Formula; Space group; System; Method; Remark; Result
C40 NbSi2; P6222; (10-10) top surface, current in that plane and perpendicular to [-12-10], single crystal with fully diffuse surfaces; r2SCAN + a Boltzmann size-effect model; "not checked against measurements; its bulk resistivity comes from a calculation that missed its lab check"; "thin-film resistivity at 295 K (5 nm thick) 31.0 μΩ cm; thin-film resistivity at 295 K (10 nm thick) 25.9 μΩ cm; thin-film resistivity at 295 K (20 nm thick) 23.5 μΩ cm"
Zr2Si; I4/mcm; (101) top surface, current along [11-1], single crystal with fully diffuse surfaces; r2SCAN + a Boltzmann size-effect model; "not checked against measurements; its bulk resistivity comes from a calculation that missed its lab check"; "thin-film resistivity at 295 K (5 nm thick) 56.1 μΩ cm; thin-film resistivity at 295 K (10 nm thick) 41.7 μΩ cm; thin-film resistivity at 295 K (20 nm thick) 33.9 μΩ cm"
FeB-type hafnium monosilicide; -; (110) single crystal, in-plane transport perpendicular to [001], fully diffuse surface scattering (p = 0); r2SCAN + a Boltzmann size-effect model; "not checked against measurements; its bulk resistivity comes from a calculation that missed its lab check"; "thin-film resistivity at 295 K (5 nm thick) 45.9 μΩ cm; thin-film resistivity at 295 K (10 nm thick) 32.7 μΩ cm; thin-film resistivity at 295 K (20 nm thick) 25.3 μΩ cm"
LaCu2; P6/mmm, hexagonal; J ∥ [-12-10] on (10-11), single crystal, Fuchs-Sondheimer-type diffuse surfaces with p = 0; r2SCAN + a Boltzmann size-effect model; "not checked against measurements; its bulk resistivity comes from a calculation that missed its lab check"; "thin-film resistivity at 295 K (5 nm thick) 24.8 μΩ cm; thin-film resistivity at 295 K (10 nm thick) 20.6 μΩ cm; thin-film resistivity at 295 K (20 nm thick) 18.5 μΩ cm"
LiIrGa2; Fm-3m; averaged over orientations, single crystal with fully diffuse surfaces; r2SCAN + a Boltzmann size-effect model; "not checked against measurements; its bulk resistivity comes from a calculation that missed its lab check"; "thin-film resistivity at 295 K (5 nm thick) 25.8 μΩ cm; thin-film resistivity at 295 K (10 nm thick) 21.5 μΩ cm; thin-film resistivity at 295 K (20 nm thick) 19.4 μΩ cm; thin-film resistivity at 295 K (50 nm thick) 18.2 μΩ cm"
PtCu3; Pm-3m; averaged over orientations, single crystal with fully diffuse surfaces; r2SCAN + a Boltzmann size-effect model; "not checked against measurements; its bulk resistivity comes from a calculation that missed its lab check"; "thin-film resistivity at 295 K (5 nm thick) 11.1 μΩ cm; thin-film resistivity at 295 K (10 nm thick) 7.44 μΩ cm; thin-film resistivity at 295 K (20 nm thick) 5.38 μΩ cm; thin-film resistivity at 295 K (50 nm thick) 4.02 μΩ cm"
D022 niobium trialuminide; -; D0_22 structure, orientation-averaged, single crystal, diffuse surface scattering (p = 0); RPBE + a Boltzmann size-effect model; "not checked against measurements; its bulk resistivity comes from a calculation that missed its lab check"; "thin-film resistivity at 295 K (5 nm thick) 98.4 μΩ cm; thin-film resistivity at 295 K (10 nm thick) 66.0 μΩ cm; thin-film resistivity at 295 K (20 nm thick) 47.3 μΩ cm; thin-film resistivity at 295 K (50 nm thick) 34.5 μΩ cm"
beta1-NiZn; -; J ∥ [010] on (101), single crystal, Fuchs-Sondheimer-type diffuse surfaces with p = 0; r2SCAN + a Boltzmann size-effect model; "not checked against measurements; its bulk resistivity comes from a calculation that missed its lab check"; "thin-film resistivity at 295 K (5 nm thick) 15.8 μΩ cm; thin-film resistivity at 295 K (10 nm thick) 11.2 μΩ cm; thin-film resistivity at 295 K (20 nm thick) 8.43 μΩ cm"
alpha-ThSi2-type LaSi2; I41/amd; averaged over orientations, single crystal with fully diffuse surfaces; r2SCAN + a Boltzmann size-effect model; "not checked against measurements; its bulk resistivity comes from a calculation that missed its lab check"; "thin-film resistivity at 295 K (5 nm thick) 37.2 μΩ cm; thin-film resistivity at 295 K (10 nm thick) 29.9 μΩ cm; thin-film resistivity at 295 K (20 nm thick) 26.2 μΩ cm; thin-film resistivity at 295 K (50 nm thick) 24.1 μΩ cm"
CrB-type ScSi; Cmcm; averaged over orientations, single crystal with fully diffuse surfaces; RPBE + a Boltzmann size-effect model; "not checked against measurements; its bulk resistivity comes from a calculation that missed its lab check"; "thin-film resistivity at 295 K (5 nm thick) 60.3 μΩ cm; thin-film resistivity at 295 K (10 nm thick) 45.7 μΩ cm; thin-film resistivity at 295 K (20 nm thick) 38.1 μΩ cm; thin-film resistivity at 295 K (50 nm thick) 33.7 μΩ cm"
B2 ScCu; Pm-3m, cubic; (110) single crystal, in-plane transport perpendicular to [001], fully diffuse surface scattering (p = 0); r2SCAN + a Boltzmann size-effect model; "not checked against measurements; its bulk resistivity comes from a calculation that missed its lab check"; "thin-film resistivity at 295 K (5 nm thick) 35.7 μΩ cm; thin-film resistivity at 295 K (10 nm thick) 28.7 μΩ cm; thin-film resistivity at 295 K (20 nm thick) 25.4 μΩ cm"
bcc metallic lithium; -; orientation-averaged, single crystal, diffuse surface scattering (p = 0); RPBE + a Boltzmann size-effect model; -; "thin-film resistivity at 295 K (5 nm thick) 20.8 μΩ cm; thin-film resistivity at 295 K (10 nm thick) 15.8 μΩ cm; thin-film resistivity at 295 K (20 nm thick) 13.1 μΩ cm; thin-film resistivity at 295 K (50 nm thick) 11.3 μΩ cm"